With DFT (PBEsol), we obtain for the band of the bend of SiH bonded to four Si (2 modes per cell) at the reacting site after the step Si2H6(g) → Si2H5* + H* (at an adatom and the nearest rest atom (bare Si and bare Si)) on clean Si(111)-2×2 with adatoms (1.5 nm² cell) (remark: not checked against measurements; the product may have lower forms) a surface-normal component of the infrared intensity per cell of 0.0 km/mol. Calculations on the band of the O-H stretch of hydrogen-bonded OH bonded to Si (the highest in wavenumber of 3 such; one mode per cell) at the reacting site after the step O-H* + SiMe3(NMe2) → O-SiMe2(NMe2)* + CH4 on amorphous SiO2 with 4.1 OH per nm² (1.5 nm² cell) with rev-vdW-DF2 (remark: not checked against measurements; one small patch, and a learned potential made the glass; the product may have lower forms) yield a surface-normal component of the infrared intensity per cell of 12 km/mol.